DFT results

* low-density amorphous structure of InGaZnO$_4$ at 5.53 grams per cubic centimetre, O atom (bonded to 2 In, 1 Ga and 1 Zn; 2.86 Å from the defect) at an O vacancy holding one H (charge +1; as H on metal; the missing O was bonded to 1 In, 1 Ga and 1 Zn; nearest metals Zn at 1.9 Å, In at 2.1 Å, Ga at 2.7 Å, Zn at 3.4 Å and Zn at 3.4 Å): LAK on r²SCAN geometries (remark: such values missed their lab check; a learned potential made the glass; includes a lasting rearrangement of the glass) nuclear quadrupole coupling constant C_Q of ¹⁷O -2.35 MHz